Simulation summary

- rhombohedral Sr2CuO2I (R-3m): r²SCAN (remark: without LO-TO splitting) highest optical phonon frequency at Γ 651 cm^-1
- cubic Cd3In (Pm-3m), +2.4% biaxial strain in the (001) plane: WC (remark: without LO-TO splitting) highest optical phonon frequency at Γ 127 cm^-1
- trigonal Sn3SeTe2 (P-3m1), on the lattice of Pb3SeTe2: r²SCAN (remark: without LO-TO splitting) highest optical phonon frequency at Γ 127 cm^-1
- monoclinic Ba3TaS6 (C2/m): MACE-MPA-0 (machine-learned potential) (remark: without LO-TO splitting) highest optical phonon frequency at Γ 368 cm^-1
- tetragonal LaAgN (P4/nmm): MACE-MPA-0 (machine-learned potential) (remark: doubtful: it relaxed to a cell whose proportions differ from the given one's by over 8%; without LO-TO splitting) highest optical phonon frequency at Γ 477 cm^-1
- Rb3K2LiP2 (R-3m): PBEsol (remark: without LO-TO splitting) highest optical phonon frequency at Γ 499 cm^-1
- rhombohedral Al6O (R-3m): PBEsol (remark: without LO-TO splitting) highest optical phonon frequency at Γ 666 cm^-1
- cubic K2CaPbI6 (Fm-3m): MACE-MPA-0 (machine-learned potential) (remark: without LO-TO splitting) highest optical phonon frequency at Γ 158 cm^-1
- orthorhombic C2H2N2S (Pnma), at 4 GPa: rVV10 (remark: without LO-TO splitting) highest optical phonon frequency at Γ 3401 cm^-1
- Co2Cu3Al4 (Pmmm): EAM (force field) (remark: without LO-TO splitting) highest optical phonon frequency at Γ 338 cm^-1
- monoclinic Nb2As2P (Cm): PET-OMat-S (machine-learned potential) (remark: without LO-TO splitting) highest optical phonon frequency at Γ 398 cm^-1
- monoclinic C4H4N8O2 (P21/c), at 4.5 GPa: rVV10 (remark: without LO-TO splitting) highest optical phonon frequency at Γ 3245 cm^-1
- tetragonal UPb (P4/mmm): PET-OMat-S (machine-learned potential) (remark: doubtful: it relaxed to a cell whose proportions differ from the given one's by over 8%; without LO-TO splitting) highest optical phonon frequency at Γ 119 cm^-1
- tetragonal MgIrLi2 (P4/mmm): r²SCAN (remark: without LO-TO splitting) highest optical phonon frequency at Γ 454 cm^-1
- Cd3Hg2STe4 (R3m): PBEsol (remark: without LO-TO splitting) highest optical phonon frequency at Γ 242 cm^-1
- tetragonal Hf2CrNi (P4/mmm): SevenNet-0 (machine-learned potential) (remark: without LO-TO splitting) highest optical phonon frequency at Γ 163 cm^-1
- tetragonal BaCdO2 (P4/mmm): HISS (remark: without LO-TO splitting) highest optical phonon frequency at Γ 421 cm^-1
- hexagonal K2NaBi (P63/mmc): PBEsol (remark: without LO-TO splitting) highest optical phonon frequency at Γ 146 cm^-1
- orthorhombic C4H6N2Te2Ge (Pmmn), at 2 GPa: rVV10 (remark: doubtful: the cell isn't fully relaxed; without LO-TO splitting) highest optical phonon frequency at Γ 3077 cm^-1
- KCaSn2O6 (Cmmm): SevenNet-0 (machine-learned potential) (remark: without LO-TO splitting) highest optical phonon frequency at Γ 607 cm^-1
- tetragonal NaHg2AlS4 (I-42m): PET-OMat-S (machine-learned potential) (remark: without LO-TO splitting) highest optical phonon frequency at Γ 418 cm^-1
- tetragonal Co2NiSn (P4/mmm), on the lattice of Pd2NiSn: SevenNet-l3i5 (machine-learned potential) (remark: without LO-TO splitting) highest optical phonon frequency at Γ 161 cm^-1
- NbVAu8Ag2 (P4/mmm): PET-OMat-S (machine-learned potential) (remark: without LO-TO splitting) highest optical phonon frequency at Γ 219 cm^-1
- Mg3Al2Se6 (R3): PET-OMAD-S (machine-learned potential) (remark: without LO-TO splitting) highest optical phonon frequency at Γ 350 cm^-1